Computed values

rev-vdW-DF2 run on Hf(CH3O)(MeCp) adsorbed on Hf/N-terminated HfN(100) finished: C–O bond length in the adsorbate = 1.42 Å
rev-vdW-DF2 run on aluminum acetylacetonate species Al(acac)(CH3)2 on Mo(111), acac: acetylacetonate finished: C–O bond length in the adsorbate = 1.40 Å